We ran GGA-PBEsol on Ga4Ni3CoIr4Fe2Zr2 [Fmm2, #42] and found that its energy of formation is -0.45 eV per atom.
We ran r²SCAN on AlBNSb [P3m1] and found that its energy of formation is -0.09 eV per atom.
We ran PET-OMat-S (machine-learned potential) on AlMnSi [P4/nmm, #129] and found that its energy of formation is -0.34 eV per atom.
When AlSnGaNi2 [P2/m, #10] is calculated with SevenNet-l3i5 (machine-learned potential), the energy of formation is -0.41 eV per atom.